Relaxed structures from a DFT study of interstitial O near the interface of SiO2 on the polar faces of GaN

They can include metastable forms and reference structures, such as a clean host or a free molecule. Learned potentials proposed many of the starting structures, and made any amorphous part.

A periodic cell (Ga79H6N75O74Si33), relaxed in r2SCAN:
267
Lattice="11.4786 0 0 -0.4415 11.4701 0 0.483 -0.349 25.1699" pbc="T T T"
N 2.308 8.843 0.428
N 8.466 7.197 0.499
N 4.594 11.104 0.578
N 9.391 4.182 0.678
N 6.255 4.879 0.736
N 3.226 5.732 0.705
N 0.123 6.476 0.707
N 5.417 8.009 0.671
N 1.893 0.457 0.832
N 1.013 3.465 0.836
N 10.717 9.555 0.815
N 7.733 10.344 0.826
N 10.329 1.177 0.881
N 7.203 1.92 0.881
N 4.113 2.72 0.957
Ga 10.258 7.729 1.248
Ga 4.077 9.342 1.209
Ga 6.762 0.097 1.349
Ga 3.724 0.875 1.329
Ga 8.024 5.427 1.252
Ga 1.884 7.059 1.261
Ga 7.204 8.54 1.316
Ga 1.035 10.086 1.31
Ga 8.994 2.426 1.399
Ga 2.764 3.997 1.424
Ga 11.128 4.735 1.356
Ga 5 6.202 1.359
Ga 0.572 1.699 1.489
Ga 5.885 3.183 1.513
Ga 9.463 10.882 1.48
N 8.067 5.487 3.239
N 1.9 7.04 3.246
N 10.253 7.767 3.238
N 4.093 9.31 3.212
N 6.755 0.086 3.301
N 3.682 0.877 3.309
N 8.982 2.431 3.344
N 11.148 4.718 3.313
N 4.983 6.254 3.299
N 7.192 8.519 3.269
N 1.025 10.064 3.273
N 0.596 1.672 3.409
N 5.875 3.178 3.433
N 2.762 3.978 3.355
N 9.424 10.836 3.403
Ga 7.23 1.858 3.923
Ga 6.321 5.006 3.949
Ga 0.121 6.515 3.903
Ga 8.51 7.248 3.934
Ga 5.414 8.043 3.924
Ga 2.351 8.81 3.927
Ga 10.747 9.531 3.94
Ga 4.55 11.073 3.947
Ga 1.919 0.368 3.961
Ga 10.302 1.158 4.011
Ga 4.065 2.667 3.966
Ga 1 3.47 3.997
Ga 9.376 4.228 3.952
Ga 3.218 5.765 3.953
Ga 7.643 10.296 3.956
N 7.239 1.843 5.827
N 1.908 0.375 5.918
N 4.059 2.686 5.92
N 0.995 3.458 5.928
N 9.361 4.226 5.907
N 6.3 5 5.901
N 3.226 5.758 5.903
N 0.123 6.511 5.877
N 8.502 7.251 5.9
N 5.421 8.038 5.897
N 2.353 8.824 5.89
N 10.754 9.54 5.895
N 7.648 10.29 5.912
N 4.553 11.091 5.917
N 10.308 1.141 5.956
Ga 5.882 3.167 6.3
Ga 6.775 0.106 6.545
Ga 8.951 2.422 6.515
Ga 11.135 4.721 6.532
Ga 1.901 7.036 6.509
Ga 10.265 7.777 6.535
Ga 9.421 10.802 6.537
Ga 3.663 0.897 6.56
Ga 0.607 1.666 6.563
Ga 2.749 3.998 6.582
Ga 8.038 5.483 6.595
Ga 4.976 6.255 6.607
Ga 7.185 8.523 6.567
Ga 4.114 9.312 6.571
Ga 1.018 10.076 6.571
O 6.297 2.733 8.067
N 1.892 7.073 8.437
N 6.803 0.035 8.516
N 3.642 0.944 8.519
N 0.63 1.666 8.527
N 9.015 2.41 8.45
N 2.564 4.076 8.518
N 11.066 4.729 8.476
N 10.242 7.792 8.493
N 7.194 8.522 8.539
N 4.102 9.378 8.547
N 9.445 10.788 8.494
N 5.345 3.698 8.573
N 7.979 5.491 8.568
N 4.917 6.408 8.564
N 1.008 10.1 8.553
Ga 10.328 1.134 9.021
Ga 0.135 6.519 9.004
Ga 3.831 2.778 9.138
Ga 9.319 4.205 9.138
Ga 2.326 8.812 9.143
Ga 4.549 11.177 9.132
Ga 1.913 0.392 9.24
Ga 7.382 1.736 9.175
Ga 0.88 3.478 9.204
Ga 3.17 5.806 9.197
Ga 8.502 7.26 9.209
Ga 5.429 8.111 9.223
Ga 10.75 9.527 9.21
Ga 7.702 10.272 9.175
Ga 6.198 5.169 9.327
N 10.213 1.179 10.901
N 0.203 6.522 10.872
N 3.887 2.767 11.02
N 7.104 1.966 11.056
N 9.316 4.212 11.082
N 3.2 5.778 11.129
N 2.357 8.812 11.095
N 7.728 10.369 11.126
N 4.517 11.179 11.121
N 0.848 3.434 11.232
N 8.491 7.271 11.193
N 1.906 0.405 11.3
N 6.189 5.011 11.324
N 5.463 8.086 11.256
N 10.777 9.486 11.257
Ga 4.103 9.37 11.501
Ga 11.067 4.851 11.618
Ga 6.779 0.163 11.716
Ga 0.412 1.573 11.726
Ga 8.91 2.425 11.685
Ga 5.669 3.152 11.663
Ga 10.332 7.599 11.68
Ga 9.524 10.905 11.692
Ga 3.72 1.051 11.788
Ga 2.651 4.028 11.847
Ga 7.996 5.461 11.818
Ga 1.867 7.017 11.797
Ga 7.255 8.624 11.907
Ga 1.078 10.037 11.927
Ga 4.875 6.305 12.006
O 10.62 6.056 13.069
O 10.949 0.335 13.199
O 4.914 2.06 13.205
H 1.653 6.979 13.308
O 8.918 1.989 13.442
H 2.615 4.005 13.371
O 6.65 -0.161 13.455
O 8.188 5.303 13.602
O 7.414 8.941 13.701
O 1.472 9.789 13.671
O 4.774 6.417 13.828
Si 9.815 0.935 14.269
Si 9.613 5.59 14.272
Si 7.076 10.359 14.42
Si 4.98 2.445 14.806
O 8.497 11.127 14.769
O 6.069 3.664 14.882
O 10.165 4.263 14.983
O 3.128 8.097 14.97
Si 2.379 9.528 14.962
O 3.556 10.663 14.953
Si 3.91 6.695 15.165
O 3.524 2.928 15.323
O 9.634 6.842 15.299
O 2.806 5.499 15.364
O 10.575 1.69 15.478
O 5.449 1.217 15.739
O 0.994 3.489 15.717
O 6.1 10.246 15.723
Si 10.902 3.209 15.957
Si 2.505 4.02 15.951
Si 4.742 11.1 15.978
O 7.369 5.866 16.051
Si 6.782 4.336 16.175
O 1.526 9.648 16.316
Si 8.523 6.963 16.456
O 4.777 6.803 16.572
O 7.912 3.316 16.712
O 8.185 8.54 16.668
O 10.489 9.905 16.86
O 5.628 4.455 17.314
O 10.355 3.354 17.493
O 2.659 4.087 17.537
Si 0.481 9.629 17.518
Si 9.013 9.674 17.498
O 4.226 10.831 17.486
O 8.091 10.989 17.692
Si 5.269 5.942 17.879
O 9.118 6.488 17.883
Si 8.82 3.214 18.061
O 0.522 8.189 18.285
O 0.886 10.818 18.559
O 6.601 6.442 18.706
O 8.565 1.832 18.84
Si 2.746 4.866 18.932
O 4.066 5.814 18.945
Si 4.861 -0.156 19.02
Si 7.995 0.331 19.006
O 9.379 9.22 19.018
O 8.358 4.375 19.103
Si 8.136 5.984 19.075
O 6.404 0.298 19.157
O 1.454 5.814 19.17
O 3.967 1.177 19.274
Si 0.989 7.312 19.572
O 2.875 3.671 19.992
O 4.01 10.065 19.997
Si 1.181 -0.127 20.093
O 2.269 8.052 20.223
O 1.639 1.408 20.324
Si 3.116 2.11 20.304
O 8.133 11.086 20.349
Si 9.424 10.119 20.375
O 8.598 6.634 20.469
O 10.68 11.124 20.518
O 11.233 7.147 20.631
Si 2.866 9.379 20.934
O 1.669 10.459 21.07
Si 9.779 7.373 21.297
O 9.482 8.957 21.482
O 3.978 2.196 21.666
O 5.363 0.031 22.313
O 3.255 8.923 22.453
Si 4.848 1.467 22.796
O 9.683 6.75 22.817
O 5.743 8.94 23.376
O 4.929 4.456 23.498
O 11.075 4.577 23.515
O 2.336 5.026 23.549
O 1.137 7.632 23.492
O 6.064 2.226 23.566
O 9.792 2.214 23.603
O 8.377 4.403 23.614
O 6.984 6.543 23.642
O 1.135 1.174 23.703
O 7.795 -0.265 23.792
O 4.284 6.898 23.785
O 8.321 8.618 23.816
Si 2.302 8.687 23.767
O 9.921 10.635 23.801
Ga 5.607 10.678 23.754
O 3.713 1.017 23.937
Ga 0.771 5.885 23.914
Si 8.54 7.034 23.929
O 1.651 10.184 23.864
Si 9.806 3.756 24.025
Ga 6.617 3.996 23.954
Ga 10.871 0.875 24.078
Si 3.784 5.37 24.078
Si 5.746 7.545 24.069
Si 2.322 0.264 24.242
Si 8.457 10.152 24.226
H 7.647 1.546 25.025
H 1.504 3.064 24.982
H 11.148 9.324 24.968
H 4.677 2.4 25.111

A periodic cell (Ga79H6N75O74Si33), relaxed in r2SCAN:
267
Lattice="11.4786 0 0 -0.4415 11.4701 0 0.483 -0.349 25.1699" pbc="T T T"
N 2.313 8.839 0.427
N 8.463 7.196 0.506
N 4.599 11.107 0.592
N 9.387 4.178 0.691
N 6.254 4.878 0.736
N 3.231 5.729 0.713
N 0.127 6.474 0.705
N 5.416 8.005 0.683
N 1.903 0.448 0.827
N 1.023 3.469 0.822
N 10.723 9.544 0.801
N 7.72 10.346 0.826
N 10.324 1.18 0.894
N 7.201 1.92 0.888
N 4.114 2.717 0.955
Ga 10.259 7.722 1.25
Ga 4.08 9.342 1.214
Ga 3.728 0.877 1.343
Ga 11.134 4.732 1.345
Ga 8.018 5.428 1.262
Ga 1.887 7.055 1.261
Ga 7.202 8.542 1.323
Ga 1.038 10.079 1.305
Ga 6.763 0.105 1.372
Ga 8.984 2.424 1.423
Ga 2.771 3.992 1.434
Ga 5.004 6.198 1.373
Ga 0.586 1.701 1.461
Ga 5.882 3.184 1.514
Ga 9.463 10.866 1.453
N 8.058 5.491 3.248
N 1.904 7.037 3.245
N 10.256 7.755 3.237
N 4.099 9.31 3.216
N 6.759 0.107 3.329
N 3.696 0.883 3.322
N 11.159 4.713 3.301
N 4.993 6.248 3.315
N 7.195 8.528 3.276
N 1.032 10.058 3.266
N 0.622 1.672 3.374
N 8.963 2.423 3.384
N 5.869 3.19 3.426
N 2.773 3.972 3.366
N 9.426 10.804 3.369
Ga 10.336 1.122 3.928
Ga 9.385 4.248 3.931
Ga 0.127 6.508 3.903
Ga 8.51 7.253 3.941
Ga 5.42 8.042 3.924
Ga 2.357 8.805 3.926
Ga 10.755 9.518 3.932
Ga 1.932 0.364 3.951
Ga 7.177 1.888 3.98
Ga 4.088 2.674 4.005
Ga 1.006 3.463 3.988
Ga 6.321 4.99 3.99
Ga 3.221 5.763 3.951
Ga 7.646 10.308 3.96
Ga 4.554 11.07 3.96
N 10.367 1.081 5.838
N 1.926 0.358 5.905
N 7.172 1.911 5.922
N 0.994 3.446 5.923
N 9.374 4.244 5.888
N 6.306 4.996 5.939
N 3.23 5.752 5.898
N 0.13 6.496 5.878
N 8.505 7.263 5.905
N 5.432 8.044 5.897
N 2.362 8.812 5.889
N 10.767 9.521 5.886
N 7.648 10.322 5.921
N 4.566 11.084 5.926
N 4.082 2.689 5.954
Ga 8.992 2.401 6.264
Ga 0.616 1.644 6.536
Ga 11.14 4.707 6.539
Ga 1.905 7.025 6.506
Ga 10.273 7.766 6.537
Ga 9.439 10.793 6.517
Ga 6.776 0.134 6.576
Ga 3.671 0.887 6.558
Ga 5.867 3.216 6.589
Ga 2.746 3.984 6.562
Ga 8.049 5.491 6.625
Ga 4.983 6.269 6.581
Ga 7.193 8.547 6.574
Ga 4.12 9.307 6.572
Ga 1.027 10.064 6.567
O 9.386 1.973 8.012
N 1.911 7.041 8.436
N 6.767 0.176 8.539
N 3.67 0.899 8.513
N 0.707 1.631 8.508
N 5.697 3.286 8.526
N 2.649 4.026 8.505
N 11.095 4.698 8.488
N 4.955 6.299 8.545
N 10.262 7.759 8.494
N 7.174 8.617 8.541
N 4.122 9.322 8.549
N 9.472 10.7 8.483
N 8.448 2.895 8.596
N 7.964 5.637 8.583
N 1.027 10.074 8.552
Ga 10.496 0.948 9.048
Ga 0.155 6.497 9.016
Ga 3.959 2.747 9.091
Ga 2.34 8.782 9.145
Ga 4.554 11.126 9.138
Ga 1.968 0.362 9.241
Ga 6.955 1.99 9.214
Ga 0.926 3.444 9.2
Ga 9.32 4.408 9.215
Ga 3.191 5.773 9.187
Ga 8.483 7.362 9.219
Ga 5.452 8.043 9.214
Ga 10.778 9.471 9.216
Ga 7.678 10.383 9.179
Ga 6.224 5.014 9.255
N 10.208 1.198 10.859
N 0.209 6.525 10.884
N 3.937 2.768 10.98
N 9.339 4.275 11.146
N 3.204 5.771 11.114
N 2.361 8.802 11.098
N 7.721 10.398 11.134
N 4.513 11.158 11.125
N 7.042 1.971 11.15
N 0.862 3.432 11.231
N 8.492 7.309 11.197
N 5.472 8.066 11.242
N 1.911 0.407 11.293
N 6.188 4.975 11.28
N 10.782 9.493 11.261
Ga 4.111 9.349 11.499
Ga 8.874 2.451 11.593
Ga 6.768 0.175 11.741
Ga 0.409 1.578 11.729
Ga 11.092 4.863 11.66
Ga 10.335 7.604 11.698
Ga 9.52 10.916 11.684
Ga 3.724 1.053 11.766
Ga 5.663 3.151 11.779
Ga 2.679 4.011 11.818
Ga 7.978 5.496 11.813
Ga 1.878 7.008 11.799
Ga 7.254 8.645 11.908
Ga 1.087 10.038 11.927
Ga 4.888 6.286 11.973
O 10.621 6.104 13.094
O 10.959 0.366 13.169
O 4.833 2.058 13.242
H 2.674 3.975 13.344
H 1.672 6.953 13.309
O 8.935 2.014 13.368
O 6.603 -0.162 13.475
O 8.146 5.408 13.604
O 7.398 8.958 13.703
O 1.47 9.796 13.675
O 4.781 6.39 13.801
Si 9.804 0.972 14.226
Si 9.583 5.638 14.27
Si 7.065 10.377 14.422
O 8.492 11.157 14.723
Si 4.934 2.445 14.841
O 6.035 3.661 14.884
O 3.156 8.101 14.924
O 10.103 4.282 14.955
Si 2.386 9.522 14.957
O 3.554 10.664 14.968
Si 3.922 6.693 15.136
O 2.806 5.511 15.349
O 9.627 6.863 15.325
O 10.553 1.721 15.445
O 3.486 2.932 15.366
O 0.953 3.542 15.673
O 6.113 10.268 15.744
O 5.424 1.225 15.77
Si 10.865 3.243 15.926
Si 2.466 4.047 15.947
Si 4.74 11.101 15.992
O 7.365 5.859 16.068
Si 6.76 4.334 16.176
O 1.534 9.604 16.316
O 4.783 6.809 16.547
Si 8.508 6.97 16.474
O 7.88 3.303 16.711
O 8.17 8.548 16.685
O 10.495 9.888 16.857
O 5.602 4.46 17.311
O 10.329 3.38 17.466
O 2.579 4.119 17.535
Si 0.486 9.606 17.517
Si 9.02 9.673 17.503
O 4.226 10.812 17.497
O 8.116 11.002 17.689
Si 5.253 5.953 17.866
O 9.104 6.501 17.902
Si 8.803 3.223 18.051
O 0.516 8.169 18.289
O 0.894 10.797 18.557
O 6.58 6.446 18.707
O 8.57 1.841 18.838
Si 2.727 4.876 18.935
O 4.037 5.838 18.917
Si 4.876 -0.17 19.026
Si 8.009 0.337 19.002
O 9.385 9.223 19.024
O 6.418 0.289 19.149
O 8.334 4.38 19.096
Si 8.114 5.988 19.083
O 1.438 5.808 19.227
O 3.982 1.164 19.279
Si 0.977 7.315 19.592
O 2.908 3.668 19.974
O 4.033 10.05 20.004
Si 1.195 -0.128 20.085
O 2.253 8.067 20.233
O 1.642 1.415 20.294
Si 3.126 2.107 20.294
O 8.15 11.102 20.348
Si 9.43 10.123 20.38
O 8.577 6.634 20.481
O 10.7 11.11 20.526
O 11.215 7.162 20.644
Si 2.877 9.384 20.939
O 1.701 10.487 21.072
Si 9.759 7.377 21.305
O 9.46 8.961 21.489
O 3.972 2.191 21.665
O 5.363 0.027 22.316
O 3.265 8.92 22.455
Si 4.847 1.465 22.794
O 9.675 6.75 22.823
O 5.738 8.943 23.399
O 4.93 4.457 23.497
O 11.073 4.576 23.529
O 1.145 7.627 23.488
O 6.063 2.226 23.562
O 9.789 2.215 23.607
O 8.376 4.404 23.622
O 2.338 5.02 23.556
O 6.98 6.543 23.649
O 1.131 1.163 23.712
O 7.794 -0.261 23.782
O 4.282 6.896 23.793
O 8.318 8.617 23.824
Si 2.311 8.68 23.767
O 9.916 10.635 23.817
Ga 5.606 10.685 23.765
O 3.712 1.017 23.933
Ga 0.774 5.883 23.915
Si 8.535 7.033 23.938
O 1.654 10.176 23.859
Si 9.802 3.755 24.035
Ga 6.615 3.995 23.957
Ga 10.865 0.876 24.087
Si 3.786 5.367 24.085
Si 5.743 7.543 24.081
Si 2.327 0.256 24.238
Si 8.446 10.153 24.227
H 7.653 1.541 25.032
H 1.526 3.083 24.968
H 11.163 9.3 24.953
H 4.672 2.394 25.11

A periodic cell (Ga79H6N75O74Si33), relaxed in r2SCAN:
267
Lattice="11.4786 0 0 -0.4415 11.4701 0 0.483 -0.349 25.1699" pbc="T T T"
N 2.29 8.873 0.431
N 8.454 7.234 0.496
N 4.585 11.14 0.6
N 9.379 4.195 0.688
N 6.239 4.909 0.745
N 3.199 5.753 0.687
N 0.107 6.5 0.704
N 5.403 8.052 0.658
N 1.005 3.487 0.849
N 10.701 9.591 0.825
N 7.713 10.379 0.844
N 1.88 0.486 0.853
N 10.301 1.213 0.914
N 7.184 1.951 0.912
N 4.109 2.747 0.975
Ga 8.021 5.459 1.237
Ga 10.25 7.76 1.247
Ga 4.06 9.376 1.211
Ga 4.97 6.246 1.319
Ga 1.867 7.084 1.255
Ga 7.188 8.57 1.32
Ga 1.02 10.113 1.32
Ga 6.747 0.135 1.393
Ga 3.711 0.907 1.355
Ga 2.757 4.02 1.432
Ga 11.116 4.759 1.357
Ga 0.553 1.726 1.508
Ga 8.964 2.455 1.453
Ga 5.874 3.216 1.544
Ga 9.444 10.912 1.5
N 8.087 5.526 3.214
N 4.932 6.324 3.24
N 1.884 7.067 3.241
N 10.255 7.801 3.234
N 4.072 9.35 3.212
N 3.672 0.918 3.339
N 11.146 4.739 3.314
N 7.179 8.548 3.273
N 1.014 10.092 3.28
N 6.739 0.139 3.35
N 0.571 1.695 3.428
N 8.933 2.455 3.408
N 2.762 3.997 3.37
N 9.407 10.863 3.423
N 5.867 3.248 3.47
Ga 6.304 5.109 3.851
Ga 3.204 5.794 3.937
Ga 0.111 6.539 3.9
Ga 8.515 7.284 3.93
Ga 5.392 8.084 3.911
Ga 2.336 8.833 3.927
Ga 10.737 9.56 3.948
Ga 1.903 0.396 3.966
Ga 10.274 1.186 4.039
Ga 7.173 1.92 4.047
Ga 4.083 2.707 4.008
Ga 0.996 3.491 4.001
Ga 9.372 4.258 3.967
Ga 7.625 10.325 3.972
Ga 4.532 11.1 3.966
N 6.357 5.535 5.721
N 1.868 0.374 5.923
N 1.017 3.454 5.936
N 9.436 4.248 5.914
N 3.206 5.761 5.893
N 0.133 6.527 5.878
N 8.583 7.327 5.889
N 5.4 8.106 5.888
N 2.336 8.828 5.896
N 10.758 9.578 5.902
N 7.653 10.262 5.926
N 4.522 11.088 5.938
N 10.275 1.165 5.986
N 7.198 1.729 5.974
N 4.037 2.654 5.966
O 6.799 4.172 6.074
Ga 8.911 2.46 6.541
Ga 11.181 4.729 6.535
Ga 1.893 7.04 6.509
Ga 10.307 7.819 6.544
Ga 6.765 -0.001 6.596
Ga 3.602 0.852 6.575
Ga 0.579 1.672 6.575
Ga 2.753 3.992 6.578
Ga 8.17 5.569 6.595
Ga 4.904 6.36 6.598
Ga 7.195 8.501 6.563
Ga 4.085 9.323 6.583
Ga 1.007 10.079 6.584
Ga 9.409 10.816 6.552
Ga 5.781 2.822 6.698
N 1.923 7.024 8.441
N 3.622 0.868 8.531
N 0.593 1.649 8.537
N 8.899 2.433 8.476
N 2.707 3.987 8.52
N 11.136 4.698 8.485
N 8.026 5.494 8.546
N 4.97 6.243 8.545
N 10.26 7.782 8.503
N 7.188 8.521 8.539
N 9.421 10.788 8.508
N 6.751 0.084 8.558
N 5.8 3.136 8.587
N 4.114 9.288 8.563
N 1.006 10.07 8.566
Ga 10.252 1.153 9.025
Ga 0.152 6.502 9.012
Ga 3.999 2.687 9.127
Ga 9.362 4.197 9.13
Ga 7.169 1.889 9.181
Ga 0.959 3.439 9.204
Ga 6.255 4.938 9.209
Ga 3.197 5.748 9.201
Ga 8.506 7.263 9.211
Ga 5.454 8.002 9.221
Ga 2.323 8.771 9.159
Ga 10.737 9.524 9.223
Ga 7.669 10.298 9.19
Ga 4.528 11.1 9.158
Ga 1.885 0.37 9.251
N 10.218 1.159 10.906
N 0.217 6.499 10.877
N 3.953 2.73 11.002
N 7.119 1.92 11.119
N 9.343 4.181 11.072
N 3.212 5.739 11.123
N 2.361 8.772 11.108
N 7.731 10.334 11.139
N 4.52 11.123 11.143
N 0.884 3.405 11.228
N 6.205 4.922 11.239
N 8.5 7.244 11.188
N 5.477 8.024 11.242
N 1.913 0.381 11.306
N 10.78 9.463 11.266
Ga 4.115 9.309 11.506
Ga 11.09 4.82 11.611
Ga 6.789 0.124 11.73
Ga 0.417 1.548 11.725
Ga 8.915 2.394 11.688
Ga 5.706 3.09 11.739
Ga 10.34 7.57 11.682
Ga 9.527 10.883 11.697
Ga 3.731 1.014 11.785
Ga 2.692 3.979 11.831
Ga 8.002 5.421 11.77
Ga 1.881 6.975 11.807
Ga 7.263 8.587 11.911
Ga 1.084 10.009 11.934
Ga 4.909 6.235 11.961
O 10.62 6.019 13.061
O 10.959 0.311 13.201
O 4.882 2.017 13.233
H 1.662 6.916 13.315
H 2.69 3.934 13.355
O 6.646 -0.185 13.473
O 8.94 1.976 13.454
O 8.17 5.282 13.563
O 7.399 8.912 13.706
O 1.476 9.765 13.678
O 4.811 6.343 13.788
Si 9.592 5.559 14.247
Si 9.825 0.911 14.273
Si 7.076 10.333 14.429
Si 4.965 2.412 14.832
O 8.505 11.098 14.764
O 6.063 3.626 14.881
O 3.191 8.074 14.889
O 10.13 4.233 14.971
Si 2.402 9.486 14.951
O 3.555 10.641 14.971
Si 3.945 6.66 15.117
O 2.823 5.483 15.328
O 9.621 6.818 15.267
O 3.515 2.904 15.351
O 10.588 1.666 15.484
O 0.981 3.499 15.681
O 6.107 10.224 15.739
O 5.443 1.192 15.768
Si 10.895 3.196 15.943
Si 2.494 4.018 15.936
O 7.376 5.835 16.034
Si 4.744 11.072 15.996
Si 6.783 4.307 16.169
O 1.553 9.539 16.313
Si 8.524 6.943 16.436
O 4.799 6.781 16.531
O 7.91 3.289 16.711
O 8.197 8.523 16.65
O 10.513 9.871 16.854
O 5.628 4.438 17.305
O 10.358 3.348 17.481
O 2.619 4.108 17.522
Si 0.504 9.588 17.513
Si 9.031 9.651 17.485
O 4.225 10.795 17.502
O 8.122 10.978 17.678
Si 5.278 5.934 17.853
O 9.126 6.471 17.863
Si 8.826 3.202 18.055
O 0.523 8.169 18.315
O 0.925 10.799 18.525
O 6.61 6.432 18.683
O 8.579 1.819 18.835
Si 2.752 4.869 18.922
O 4.067 5.825 18.911
Si 4.88 -0.178 19.029
Si 8.015 0.315 18.991
O 9.378 9.193 19.007
O 6.424 0.273 19.137
O 8.364 4.366 19.095
Si 8.145 5.975 19.06
O 1.463 5.804 19.205
O 3.998 1.163 19.287
Si 0.998 7.302 19.602
O 2.914 3.664 19.964
O 4.032 10.051 20.017
Si 1.199 -0.132 20.053
O 2.276 8.049 20.248
O 1.647 1.409 20.276
Si 3.128 2.104 20.291
O 8.148 11.074 20.337
Si 9.437 10.106 20.354
O 8.607 6.632 20.453
O 10.696 11.111 20.464
O 11.242 7.131 20.658
Si 2.871 9.383 20.947
O 1.679 10.471 21.053
Si 9.779 7.371 21.297
O 9.497 8.958 21.475
O 3.951 2.2 21.675
O 5.344 0.052 22.331
O 3.239 8.948 22.475
Si 4.827 1.487 22.81
O 9.663 6.765 22.821
O 5.733 8.979 23.368
O 4.917 4.482 23.491
O 11.057 4.599 23.527
O 2.32 5.068 23.517
O 1.108 7.667 23.505
O 6.042 2.246 23.58
O 9.774 2.235 23.599
O 8.358 4.42 23.629
O 6.975 6.582 23.639
O 1.116 1.211 23.737
O 7.785 -0.225 23.806
O 4.279 6.924 23.781
Si 2.275 8.721 23.779
O 8.317 8.661 23.817
Ga 5.6 10.713 23.775
O 9.911 10.67 23.826
Ga 0.754 5.911 23.912
Si 8.527 7.076 23.931
O 1.629 10.22 23.873
O 3.695 1.048 23.956
Si 9.789 3.773 24.034
Ga 6.598 4.013 23.965
Ga 10.851 0.911 24.108
Si 3.767 5.397 24.06
Si 5.735 7.584 24.059
Si 8.443 10.191 24.243
Si 2.305 0.297 24.263
H 1.497 3.075 24.996
H 11.126 9.368 24.979
H 7.633 1.576 25.056
H 4.685 2.42 25.13
